r²SCAN+rVV10 predicts that an inhibitor layer of diethyl sulfide (bound by Et2S → C2H5S* + C2H5*) on pristine Mo(110) (1.54 nm² surface unit cell) (remark: this method missed its lab check on layers' densities and losses) has a reaction energy per added molecule (from 0 to 0.7 per nm²) of -3.91 eV, a reaction energy per added molecule (from 0.7 to 1.3 per nm²) of -3.74 eV, a reaction energy per added molecule (from 1.3 to 2 per nm²) of -3.37 eV, a reaction energy per added molecule (from 2 to 2.6 per nm²) of -2.92 eV and a reaction energy per added molecule (from 2.6 to 3.3 per nm²) of -1.36 eV.
LAK on r²SCAN geometries gives an O atom (bonded to 1 In, 1 Ga and 2 Zn; 3.32 Å from the defect) at interstitial H (charge -1; as a hydroxyl; nearest metals Zn at 2.4 Å, Ga at 2.4 Å, Zn at 2.5 Å, In at 2.7 Å and In at 2.8 Å) in glassy InGaZnO4 (remark: such values missed their lab check; a learned potential made the glass; metals trap two of the electrons, and in HSE06 such forms are almost never as stable as charge +1) a quadrupole coupling C_Q of ¹⁷O of 2.19 MHz.